1. isolated slab with 5 metal-atom layers built from bulk Fm-3m ZrO2 in the (111) orientation, at +1.5% biaxial strain, bare, held to its symmetry: LDA on r2SCAN+rVV10 geometries (remark: not checked against measurements) energy of the equally strained crystal that it was cut from relative to the bulk monoclinic (P21/c) phase without strain 126.6 meV per cation
2. amorphous In-Zn oxide (In:Zn = 5:1), In atom (with a share of the trapped electrons; neighbours O at 2.12, 2.16 and 2.23 Å; nearest metal In at 2.84 Å; 2.12 Å from the defect) at an O vacancy (charge 0; the missing O was bonded to 4 In; nearest metals In at 2.1 Å, In at 2.2 Å, In at 2.6 Å, In at 2.7 Å and Zn at 3.3 Å): r2SCAN (remark: not checked against measurements; a learned potential made the glass; the structure isn't a minimum in HSE06; with the core hole its sign may differ) initial-state In 1s binding-energy shift (relative to its element's mean in the defect-free film) 0.65 eV, initial-state In 1s binding-energy shift (relative to the same atom without the defect) 0.32 eV
3. polar Pca2_1 ZrO2(001) slab between the Mo faces of two MoN(0001) electrodes shorted together, 8 cation planes thick, NiAs-type MoN strained to fit the film, abrupt single-domain model, polarization counted from cubic fluorite, at the interface that the polarization points toward: r2SCAN+rVV10 (remark: not checked against measurements; the electrode is strained by up to 7.6%) areal density of contacts from the film's O to the electrode's Mo 7.5 per nm², shortest length of contacts from the film's O to the electrode's Mo 2.09 Å, mean length of contacts from the film's O to the electrode's Mo 2.10 Å, areal density of contacts from the film's Zr to the electrode's Mo 33.8 per nm², shortest length of contacts from the film's Zr to the electrode's Mo 2.90 Å, mean length of contacts from the film's Zr to the electrode's Mo 3.36 Å
4. Cu substituting for one Si atom in the top layer of the Ni/Si-terminated NiSi(010) surface, axes b < a < c: RPBE on rescaled rev-vdW-DF2 geometries (remark: the same calculation in rev-vdW-DF2 missed its lab check on pure metals) substitution energy (Cu taken from solid Cu, Si returned to solid Si) 0.75 eV, segregation energy (from the like site 5.0 Å deep, negative if this site is favored) -0.44 eV
5. Si0.5Ge0.5(100)-(2×1) with its dimer atoms each bearing one H, etch step (*Si)2(*SiH)GeF + HF(g) + H2O(g) → (*Si)(*SiH)GeF2 + *SiH + H2O(g) (HF breaking the Ge-Si back bond, with H2O as the proton's relay), at a site where one Ge atom starts bonded to F at 1.76, Si at 2.40, Si at 2.41, Si at 2.45 Å, 1.22 nm² cell: RPBE//r2SCAN+rVV10 (remark: r2SCAN+rVV10 missed its lab check on barriers; one random arrangement of the alloy; other bonds change too) activation barrier (from the adsorbed state) 1.95 eV, transition-state energy (relative to the separated reactants) 1.57 eV, reverse barrier (from the adsorbed products) 1.30 eV
6. the reaction Sc(Me-amd)Cp2(g) + 3 Al(CH3)3(g) → Al3Sc(s) + 21/5 CpH(g) + 2 HCN(g) + 47/5 H2(g), Me-amd: N,N'-dimethylacetamidinate: RPBE//rev-vdW-DF2 (remark: this method missed its lab check, putting depositions too far uphill) electronic reaction energy 10.54 eV, reaction free energy with each gas at 1 bar (200 °C) 2.73 eV, reaction free energy with each gas at 1 bar (300 °C) 1.48 eV, reaction free energy with each gas at 1 bar (400 °C) 0.22 eV
7. hexagonal Laves phase WBe2, r2SCAN structure: PBEsol mean Fermi velocity 4.06 ×10⁵ m/s
8. amorphous In-Zn-O with In:Zn = 1:2, Zn atom (bonded to 4 O; 3.57 Å from the defect) at an O vacancy holding one H (charge +1; as H on metal; the missing O was bonded to 1 In and 3 Zn; nearest metals Zn at 1.6 Å, Zn at 2.3 Å, In at 2.3 Å, Zn at 2.9 Å and Zn at 3.6 Å): HSE06 on r2SCAN geometries (remark: such values missed their lab check; a learned potential made the glass; includes a lasting rearrangement of the glass) quadrupole coupling C_Q of ⁶⁷Zn 24.7 MHz